Simulation summary

* orthorhombic Co$_3$Ni$_3$In$_2$ (Fmmm): GGA-PBEsol magnetization M 0.61 Bohr magnetons per atom
* (110)-oriented tetragonal W$_5$Ir$_4$Ni surface (P4/mmm), 7.7 Å thick film: SevenNet-l3i5 (machine-learned potential) specific surface energy 2.49 J/m2
* hexagonal Hf$_2$V$_3$Fe (P6$_3$/mmc): PET-OMat-S (machine-learned potential) ΔH$_f$ -0.16 eV/atom
* TiV2NiSi2 (R-3m), neutral Ti vacancy, 24-atom cell, from the pure elements: optB88-vdW (remark: doubtful: it includes the strain energy of another functional's geometry) formation energy 3.59 eV
* BaLaFeBiO6 (Cm), neutral O vacancy (site 2 of 4), 30-atom cell, from the pure elements: r2SCAN meta-GGA formation energy 1.81 eV
* (10$\bar{1}$0)-oriented hexagonal Pd$_6$Cu$_2$Ge surface (P$\bar{6}$2m), 6.3 Å thick film: HSE03 (remark: doubtful: it includes the strain energy of another functional's geometry) specific surface energy 1.31 J/m2
* P2Ru2Tb(100) slab (I4/mmm, no. 139), 6.0 Å film: HISS work function 4.15 eV
* (10$\bar{1}$0)-oriented hexagonal Sc$_3$NiAl$_5$ surface (P$\bar{6}$2m), 17.3 Å thick film: HSE06 hybrid DFT DOS near E$_F$ (about ±0.2 eV) 0.436 states/eV per atom
* orthorhombic ordered Mg$_{0.4}$Cd$_{0.6}$Se$_{0.4}$Te$_{0.6}$ (Imm2), neutral Te-site vacancy (V$_\text{Te}$) (next to 2 Cd and 2 Mg), 30-atom cell, chemical potentials of the pure elements: r2SCAN meta-GGA formation energy 3.07 eV
* tetragonal CdIn$_2$SiAs$_4$ (I$\bar{4}$2m), neutral antisite In on the Si sublattice (In$_\text{Si}$), cell size N$_{atoms}$ = 32: r2SCAN meta-GGA average nearest-neighbor outward relaxation at the defect site 0.222 Å, largest atomic shift in the host crystal 0.228 Å
* rhombohedral ordered Rb$_{0.5}$K$_{0.5}$ClF$_6$ (R$\bar{3}$): DFT-LDA (remark: doubtful) m$_h$* (harmonic average over directions) 5.844 m_e
* monoclinic ThZr$_2$O$_6$ (C2/m): SG4 average volume per atom 14.5 Å³ per atom
* tetragonal Au$_5$AgGa (P4/mmm), neutral Ag-site vacancy (V$_\text{Ag}$), cell size N$_{atoms}$ = 28: r²SCAN+SOC DOS near E$_F$ (about ±0.4 eV) 0.310 states/eV per atom
* Cd3SSe2 (P63mc): HSEsol calculated band-gap energy 1.48 eV
* monoclinic Cu$_2$HgGeS$_3$Se (Cm), substitutional Cd impurity at the Hg site (Cd$_\text{Hg}$), sublattice concentration 1/4: HSE06 hybrid DFT calculated largest gap near E$_F$ 1.105 eV, calculated E$_{gap}$ (HOMO-LUMO) 1.105 eV
* Ca2MgSbBi (Cmc21), (100) surface, 9.4 Å film: r²SCAN+SOC (remark: doubtful: it includes the strain energy of another functional's geometry) specific surface energy 0.81 J/m2